{"formula": "hexagonal strontium rhodium germanide (SrRh6Ge4)", "sg": "P-6m2", "xc": "DFT-r2SCAN", "ΔH_f [eV atom⁻¹]": -0.68}
{"formula": "anti-CdCl2-type Y2C", "xc": "r2SCAN+D4", "ΔH_f [eV atom⁻¹]": -0.42}
{"formula": "hexagonal BaAgZn intermetallic", "sg": "P-6m2", "xc": "DFT-r2SCAN", "ΔH_f [eV atom⁻¹]": -0.25}
{"formula": "Cs2NaVO4", "sg": "P21/m", "xc": "DFT-r2SCAN", "ΔH_f [eV atom⁻¹]": -2.40}
{"formula": "monoclinic ZnAuB4C16N16", "sg": "C2/m", "xc": "r2SCAN+rVV10", "ΔH_f [eV atom⁻¹]": 0.33}
{"formula": "orthorhombic RbPdCd3 intermetallic", "sg": "Imma", "xc": "r2SCAN+rVV10", "ΔH_f [eV atom⁻¹]": -0.16}
{"formula": "cubic lanthanum germanide (La4Ge3)", "sg": "I-43d", "xc": "DFT-r2SCAN", "ΔH_f [eV atom⁻¹]": -0.97}
{"formula": "hexagonal magnesium titanium oxide (Mg2Ti3O8)", "sg": "P6_3mc", "xc": "DFT-r2SCAN", "ΔH_f [eV atom⁻¹]": -3.21}